Simulation summary

Task: estimate the GGA-PBE result for AuCuSn2 [No. 12] (-3% uniaxial strain along [001], other dimensions held) (remark: doubtful).
Answer: E(ε) − E(0) 9.901 meV/atom

Q: What does PBE0@PBE give for CaPbTe2 [P4/mmm] (+2.4% biaxial strain in the (001) plane)?
A: The computed electronic band gap is 2.05 eV.

Task: estimate the GW (G0W0@PBE) result for CaPbF4 [No. 123].
Answer: computed electronic band gap 6.72 eV

Q: What does vdW-DF-C09 give for Hf4Zr4C3N5 [No. 8] (+3.6% shear strain between [100] and [010])?
A: The density of states within about 0.4 eV of the Fermi energy is 0.260 states/eV per atom, the E(ε) − E(0) is 10.44 meV/atom and the shear stress component is 7.708 GPa.